La6Ge2TeSe3 (space group C2/m); r²SCAN+rVV10; stiffness matrix element C46: -10.2 GPa
cubic Cs₂HgTeBr₆ (space group Fm3̄m); r²SCAN+rVV10; bare plasma frequency ω_pl: 0.74 eV; root mean square (RMS) electron velocity on the Fermi surface: 4.88 ×10⁵ m/s; ρ_0λ product: 558 ×10⁻¹⁶ Ω m²
tetragonal BaAu₄Bi₂ (space group I4/mmm); r²SCAN+rVV10; ⟨ε_2^inter⟩ (800–2500 nm): 33
cubic SrSeF₆ (space group Fm3̄m); r2SCAN meta-GGA; strontium electric field gradient (V_zz): 0.00 ×10²¹ V/m²; selenium electric field gradient (V_zz): 0.00 ×10²¹ V/m²; fluorine electric field gradient (V_zz): 13.9 ×10²¹ V/m²; EFG asymmetry (F): 0.00
orthorhombic ordered KI₀.₇₅Cl₀.₂₅ (space group Cmmm); r²SCAN+rVV10; conduction-band effective mass along a: 0.37 mₑ; m_e* along b: 0.38 mₑ; electron effective mass along c: 0.39 mₑ
LaCeO2I2 (space group P4mm); r²SCAN+rVV10; electron effective mass: 2.80 mₑ
Ca2PdAu (space group P4/mmm); r2SCAN meta-GGA; electronic density of states N(E_F) with SO coupling: 0.44 per eV per atom
brown phase BaNd₂CuO₅; r2SCAN meta-GGA; μ_Cu (excl. 4f moments): 0.61 Bohr magnetons
K4CaU3O12 (space group Im-3m); r2SCAN meta-GGA; average QTAIM atomic volume of K: 18.7 Å^3; average QTAIM atomic volume of Ca: 12.0 Å^3; average QTAIM atomic volume of U: 14.1 Å^3; average QTAIM atomic volume of O: 15.7 Å^3
Sb8Se9S3 (space group P-1); r²SCAN+rVV10; electron effective mass: 0.43 mₑ
L21 Co₂HfSi; r²SCAN + SOC; net spin magnetization: 0.45 T
tetragonal Na₅Ho₄Si₄O₁₆F (space group I4̄); r2SCAN meta-GGA; silicon electric field gradient (V_zz): 1.29 ×10²¹ V/m²; EFG asymmetry (Si): 0.28; fluorine electric field gradient (V_zz): -4.34 ×10²¹ V/m²; EFG asymmetry (F): 0.00
AgRhNpO6 (space group P-31c); r2SCAN meta-GGA; calculated band gap: 0.00 eV
Li2AgPbCl6 (space group C2/c); r²SCAN+rVV10; Ag 4d orbital occupancy per atom: 9.5; occupied Ag 4d band center relative to the valence band maximum: -3.18 eV; Pb 6s orbital occupancy per atom: 2.0; occupied Pb 6s band center relative to the valence band maximum: -6.03 eV; Pb 6p orbital occupancy per atom: 1.2; Cl 3p orbital occupancy per atom: 5.6
trigonal YFe₃(BO₃)₄ (yttrium ferroborate) (space group P3₁21); r²SCAN+U; O 2p orbital occupancy per atom: 5.0; occupied O 2p band center relative to the valence band maximum: -3.15 eV
monoclinic CuPtAsO₆ (space group C2/c); r²SCAN+U; absolute local spin moment on Cu including SOC: 0.77 Bohr magnetons; absolute local spin moment on Pt including SOC: 0.19 Bohr magnetons; net μ_spin (SOC): 1.91 μB per formula unit